crystal; space group; system; functional; remark; result
Mg2SiGeO6; Cm; neutral Mg monovacancy (V_Mg) (6-fold site), 30 atoms/cell; PBE; -; "net magnetic moment of the simulation cell (spin only) 2 Bohr magnetons; largest atomic spin magnetic moment 0.454 Bohr magnetons"
Nb2LiNaO6; R3; N replacing O (N_O) (3-fold site), sublattice concentration 1/24; r²SCAN; -; "net magnetic moment of the simulation cell (spin only) 1 Bohr magnetons; largest atomic spin magnetic moment 0.612 Bohr magnetons"
zinc-blende SnC; F-43m; Bi substituting for Sn, 1 in 16; LDA; doubtful: the moment doesn't fit the electron count, so bands are partly filled on this k-mesh; "net magnetic moment of the simulation cell (spin only) 0.681 Bohr magnetons; largest atomic spin magnetic moment 0.060 Bohr magnetons"
Ti2ZrHfO8; Pm; N replacing O (N_O) (site 3 of 8), sublattice concentration 1/16; PBE; -; "net magnetic moment of the simulation cell (spin only) 1.001 Bohr magnetons; largest atomic spin magnetic moment 0.518 Bohr magnetons"
ZrHfO4; P-4m2; neutral Hf monovacancy (V_Hf), 24 atoms/cell; PBEsol; -; "net magnetic moment of the simulation cell (spin only) 4 Bohr magnetons; largest atomic spin magnetic moment 0.696 Bohr magnetons"
β-Li3Sb; -; neutral Li monovacancy (V_Li) (next to 8 Li), 32 atoms/cell; PBE; doubtful: the moment doesn't fit the electron count, so bands are partly filled on this k-mesh; "net magnetic moment of the simulation cell (spin only) 0.736 Bohr magnetons; largest atomic spin magnetic moment 0.038 Bohr magnetons"
graphite (C); P6_3/mmc; neutral O interstitial defect (O_i), 36 atoms/cell; SCC-DFTB+LJ (tight binding); -; "net magnetic moment of the simulation cell (spin only) 0.000 Bohr magnetons; largest atomic spin magnetic moment 0.000 Bohr magnetons"
AlInO3; R3m; N replacing O (N_O) (site 1 of 3), 8.33% N doping; r2SCAN+D3(BJ); -; "net magnetic moment of the simulation cell (spin only) 1 Bohr magnetons; largest atomic spin magnetic moment 0.240 Bohr magnetons"
Al6ZnSiN8; Pm; neutral N monovacancy (V_N) (site 6 of 6), 32 atoms/cell; PBE; -; "net magnetic moment of the simulation cell (spin only) 1 Bohr magnetons; largest atomic spin magnetic moment 0.074 Bohr magnetons"
monoclinic HfO2; -; Bi replacing Hf (Bi_Hf), sublattice concentration 1/8; RPBE; -; "net magnetic moment of the simulation cell (spin only) 0.995 Bohr magnetons; largest atomic spin magnetic moment 0.168 Bohr magnetons"
Be3ZnO4; Amm2; neutral Zn vacancy, 32-atom cell; PBE; doubtful: the moment doesn't fit the electron count, so bands are partly filled on this k-mesh; "net magnetic moment of the simulation cell (spin only) 1.176 Bohr magnetons; largest atomic spin magnetic moment 0.332 Bohr magnetons"
NbBiK2O6; Fm-3m; Zr replacing Bi (Zr_Bi), sublattice concentration 1/4; PBEsol; doubtful; "net magnetic moment of the simulation cell (spin only) 0.311 Bohr magnetons; largest atomic spin magnetic moment 0.015 Bohr magnetons"
Cr2MnS4; I4_1/amd; neutral Cr-on-Mn antisite (Cr_Mn), 28 atoms/cell; HSE06; doubtful; net magnetic moment of the simulation cell (spin only) 43 Bohr magnetons
BN; P-6m2; neutral N monovacancy (V_N) (site 2 of 2), 48 atoms/cell; rev-vdW-DF2; doubtful: the moment doesn't fit the electron count, so bands are partly filled on this k-mesh; "net magnetic moment of the simulation cell (spin only) 0.777 Bohr magnetons; largest atomic spin magnetic moment 0.076 Bohr magnetons"
RbCl; R-3m; S substituting for Cl, under +1% of biaxial strain in the (111) plane, 1 in 16; rVV10; -; "net magnetic moment of the simulation cell (spin only) 0.998 Bohr magnetons; largest atomic spin magnetic moment 0.488 Bohr magnetons"
AgPS3; C2/m; neutral S-on-Ag antisite (S_Ag), 30 atoms/cell; PBEsol; -; "net magnetic moment of the simulation cell (spin only) 0.998 Bohr magnetons; largest atomic spin magnetic moment 0.185 Bohr magnetons"
periclase (MgO); -; N replacing O (N_O), sublattice concentration 1/16; PBE; -; "net magnetic moment of the simulation cell (spin only) 1 Bohr magnetons; largest atomic spin magnetic moment 0.762 Bohr magnetons"
Mn3CdLi2O8; R-3m; neutral Mn monovacancy (V_Mn), 28 atoms/cell; r²SCAN; doubtful: the moment doesn't fit the electron count, so bands are partly filled on this k-mesh; "net magnetic moment of the simulation cell (spin only) 14.62 Bohr magnetons; largest atomic spin magnetic moment 2.586 Bohr magnetons"
SnSiC2; P3m1; neutral C interstitial, 36-atom cell; PBE; -; "net magnetic moment of the simulation cell (spin only) 2 Bohr magnetons; largest atomic spin magnetic moment 0.230 Bohr magnetons"
CuPt-ordered Ga2PAs; -; neutral Ga monovacancy (V_Ga) (next to 3 As and 1 P), 28 atoms/cell; PBE; doubtful: the moment doesn't fit the electron count, so bands are partly filled on this k-mesh; "net magnetic moment of the simulation cell (spin only) 0.641 Bohr magnetons; largest atomic spin magnetic moment 0.107 Bohr magnetons"
Sn2TiSe6; P-3m1; As replacing Se (As_Se) (site 3 of 3), sublattice concentration 1/24; LDA+U; doubtful: the moment doesn't fit the electron count, so bands are partly filled on this k-mesh; "net magnetic moment of the simulation cell (spin only) 0.782 Bohr magnetons; largest atomic spin magnetic moment 0.142 Bohr magnetons"
OsSi; R3; neutral Si monovacancy (V_Si) (4-fold site), +1% biaxial strain in the (111) plane, 32-atom supercell; PBEsol0; doubtful; "net magnetic moment of the simulation cell (spin only) 0.250 Bohr magnetons; largest atomic spin magnetic moment 0.129 Bohr magnetons"
WTiBi2O8; C2; N replacing O (N_O) (site 4 of 4), 6.25% N doping; SCAN; -; "net magnetic moment of the simulation cell (spin only) 1 Bohr magnetons; largest atomic spin magnetic moment 0.575 Bohr magnetons"
Ga2NP; P3m1; neutral N vacancy (site 1 of 3), 36-atom cell; revPBE+D3(BJ); doubtful; "net magnetic moment of the simulation cell (spin only) 0.136 Bohr magnetons; largest atomic spin magnetic moment 0.021 Bohr magnetons"